DFT results

r²SCAN+rVV10 gives the reaction Na-O + H2 → Na-H + H-O of one molecule with one Na-O bond in glassy Na2Si2O5 (at one 2.24 Å bond picked as typical, with the attacked Na bonded to 5 O, and the leaving O to 1 Si and 3 Na at angles of 86°, 116° and 120° to the bond, with the molecule beside it, before it reacts) (remark: a learned potential made the glass; other bonds change too) a Bader atomic charge Q of the attacked sodium centre of 0.88 e, a Bader charge on the leaving O atom of -1.60 e, a Bader charge on the attacking H atom of the molecule of -0.05 e and an AIM charge on the hydrogen atom being transferred of 0.05 e.